Crystal, System, Functional, Average distance between the defect N atom and 3 neighboring In atoms [Å]
bixbyite In₂O₃, "vacancy-N pair (VO–NO), charge +1, C1 symmetry", HSE06 at r²SCAN's lattice, 2.125